{"compound": "α-AgVO₃", "space_group": "C2/c, No. 15", "method": "r²SCAN+rVV10", "net magnetic moment [μB/atom]": 0.00}
{"compound": "TlGe₂₄Si₁₁O₇₁F", "space_group": "P1, No. 1", "method": "r2SCAN meta-GGA", "net magnetic moment [μB/atom]": 0.00}
{"compound": "Rh", "space_group": "P3̄1m, No. 162", "method": "r2SCAN meta-GGA", "net magnetic moment [μB/atom]": 0.20}
{"compound": "BeWO4", "space_group": "F-43m", "method": "HSEsol", "net magnetic moment [μB/atom]": 0.00}